BaCuCo2Cl8 in P-1
functional: r2SCAN+U+rVV10
depth of the other spin channel's band edge below the valence band maximum: 0.27 eV
fully spin-polarised energy range at the bottom of the conduction band: 1.99 eV

Ca₃CoAl₄O₁₀ in Pca2₁
functional: r2SCAN+U
depth of the other spin channel's band edge below the valence band maximum: 0.51 eV
fully spin-polarised energy range at the bottom of the conduction band: 0.18 eV

GdCrBr6 in C2
functional: r2SCAN+U+rVV10
depth of the other spin channel's band edge below the valence band maximum: 0.02 eV
fully spin-polarised energy range at the bottom of the conduction band: 1.36 eV

KEuMo₂O₈ in P1̄
functional: DFT (r2SCAN)
depth of the other spin channel's band edge below the valence band maximum: 0.08 eV
fully spin-polarised energy range at the bottom of the conduction band: 3.36 eV

Mg₃₀CoFeO₃₂ in P4/mmm
functional: r2SCAN+U
depth of the other spin channel's band edge below the valence band maximum: 0.97 eV
fully spin-polarised energy range at the bottom of the conduction band: 0.94 eV

CuMg₃₀NiO₃₂ in P4/mmm
functional: r2SCAN+U
depth of the other spin channel's band edge below the valence band maximum: 0.44 eV
fully spin-polarised energy range at the bottom of the conduction band: 2.26 eV

Fe₅O₂F₈ in P2₁/c
functional: r2SCAN+U
depth of the other spin channel's band edge below the valence band maximum: 0.80 eV
fully spin-polarised energy range at the bottom of the conduction band: 1.88 eV

Rb₃PuBr₆ in P2₁/c
functional: r2SCAN+U
depth of the other spin channel's band edge below the valence band maximum: 1.16 eV
fully spin-polarised energy range at the bottom of the conduction band: 1.71 eV

Co₂OF₃ in C2/m
functional: r2SCAN+U
depth of the other spin channel's band edge below the valence band maximum: 0.28 eV
fully spin-polarised energy range at the bottom of the conduction band: 0.55 eV

Mn₃V₂Si₃O₁₂ in P1̄
functional: r2SCAN+U
depth of the other spin channel's band edge below the valence band maximum: 2.36 eV
fully spin-polarised energy range at the bottom of the conduction band: 1.28 eV

Mo2(PO4)3 in P1
functional: r2SCAN+U
depth of the other spin channel's band edge below the valence band maximum: 1.47 eV
fully spin-polarised energy range at the bottom of the conduction band: 0.81 eV

MgCrP₄O₁₂ in C2/c
functional: r2SCAN+U
depth of the other spin channel's band edge below the valence band maximum: 3.51 eV
fully spin-polarised energy range at the bottom of the conduction band: 1.27 eV

K2Ni(CO3)2·4H2O in P21/c
functional: r2SCAN+U+rVV10
depth of the other spin channel's band edge below the valence band maximum: 0.41 eV
fully spin-polarised energy range at the bottom of the conduction band: 0.58 eV

C₆H₁₄ClGdN₁₀O₇ in P1̄
functional: r2SCAN+rVV10
depth of the other spin channel's band edge below the valence band maximum: 0.01 eV
fully spin-polarised energy range at the bottom of the conduction band: 0.17 eV

Ba₂CrF₆ in Cmce
functional: r2SCAN+U
depth of the other spin channel's band edge below the valence band maximum: 4.56 eV
fully spin-polarised energy range at the bottom of the conduction band: 0.50 eV

Ag2PdF7 in C2/c
functional: DFT (r2SCAN)
depth of the other spin channel's band edge below the valence band maximum: 0.12 eV
fully spin-polarised energy range at the bottom of the conduction band: 0.85 eV

C₆H₁₆Cl₆N₄O₄Re in P1̄
functional: r2SCAN+rVV10
depth of the other spin channel's band edge below the valence band maximum: 0.66 eV
fully spin-polarised energy range at the bottom of the conduction band: 0.49 eV

KAmGeS₄ in P2₁
functional: r2SCAN+rVV10
depth of the other spin channel's band edge below the valence band maximum: 0.58 eV
fully spin-polarised energy range at the bottom of the conduction band: 2.12 eV

Gd₂V₂O₇ in C2
functional: r2SCAN+U
depth of the other spin channel's band edge below the valence band maximum: 2.59 eV
fully spin-polarised energy range at the bottom of the conduction band: 1.00 eV

LaPuO2Br2 in P4mm
functional: r2SCAN+rVV10
depth of the other spin channel's band edge below the valence band maximum: 2.76 eV
fully spin-polarised energy range at the bottom of the conduction band: 1.15 eV

Mo4O4(PO4)5 in Cc
functional: r2SCAN+U
depth of the other spin channel's band edge below the valence band maximum: 1.22 eV
fully spin-polarised energy range at the bottom of the conduction band: 0.03 eV

Mg₃Fe₃(PO₄)₄ in P1
functional: r2SCAN+U
depth of the other spin channel's band edge below the valence band maximum: 0.22 eV
fully spin-polarised energy range at the bottom of the conduction band: 0.01 eV

Ni₃(PO₄)₂ in Cmce
functional: r2SCAN+U
depth of the other spin channel's band edge below the valence band maximum: 0.09 eV
fully spin-polarised energy range at the bottom of the conduction band: 0.23 eV

LiV4OF11 in P1
functional: r2SCAN+U
depth of the other spin channel's band edge below the valence band maximum: 3.02 eV
fully spin-polarised energy range at the bottom of the conduction band: 1.37 eV

Eu₃B₂S₆ in C2/c
functional: DFT (r2SCAN)
depth of the other spin channel's band edge below the valence band maximum: 2.02 eV
fully spin-polarised energy range at the bottom of the conduction band: 0.57 eV

Li4NiV3(PO4)4 in Pm
functional: r2SCAN+U
depth of the other spin channel's band edge below the valence band maximum: 0.04 eV
fully spin-polarised energy range at the bottom of the conduction band: 1.66 eV

KSrUBr₆ in P3̄1c
functional: r2SCAN+U
depth of the other spin channel's band edge below the valence band maximum: 2.47 eV
fully spin-polarised energy range at the bottom of the conduction band: 0.40 eV

rhombohedral CrBr₃
functional: r2SCAN+U+rVV10
depth of the other spin channel's band edge below the valence band maximum: 0.22 eV
fully spin-polarised energy range at the bottom of the conduction band: 1.27 eV

Cs2Ba2NpO6 in C2/m
functional: r2SCAN+U
depth of the other spin channel's band edge below the valence band maximum: 0.12 eV
fully spin-polarised energy range at the bottom of the conduction band: 0.12 eV

orthorhombic BiMnO₃
functional: r2SCAN+U
depth of the other spin channel's band edge below the valence band maximum: 0.73 eV
fully spin-polarised energy range at the bottom of the conduction band: 1.96 eV

EuPSe₃ in P2₁/c
functional: r2SCAN+rVV10
depth of the other spin channel's band edge below the valence band maximum: 1.96 eV
fully spin-polarised energy range at the bottom of the conduction band: 0.05 eV

KNiGa2(PO4)3·2H2O in C2/c
functional: r2SCAN+U
depth of the other spin channel's band edge below the valence band maximum: 0.14 eV
fully spin-polarised energy range at the bottom of the conduction band: 0.18 eV